Simulation summary

When inverse spinel NFO (Imma, no. 74) (gap: G0W0, wavelength: 248, period: 100, width: 30, height: 150) is calculated with r2SCAN+U with the gap of VASP's G0W0@r2SCAN, with independent particles, the index of refraction of the film at 248 nm is 2.09 and the k_film(248 nm) is 1.23.
We ran Boltzmann equation in r2SCAN+U on Cu2MgP2O8 (P21/c, no. 14) (temperature: 300) (remark: without scattering by spins) and found that its average κ_lat (r2SCAN+U, 300 K) is 2.30 W/m·K, its κ_lat along the lowest-conductivity axis (T = 300 K, BTE, r²SCAN+U) is 1.96 W/m·K and its κ_lat anisotropy ratio (max/min) at room temperature from BTE calculations using r2SCAN with a Hubbard U correction is 1.38.
We ran HSE06, on the structure from r2SCANh, of the electrons alone, at long wavelengths on Mg2Si (dimagnesium silicide) (Fm-3m, no. 225) and found that its n_HSE06 is 3.585 and its Δn (HSE06) is 0.000. In experiments on it, the refractive index is 4 (at 550 nm, approximate value).
When InNaTe2 (Ibam, no. 72) is calculated with r2SCAN+rVV10, the density is 5.27 g cm⁻³ and the atomization energy per atom is 2.93 eV/atom.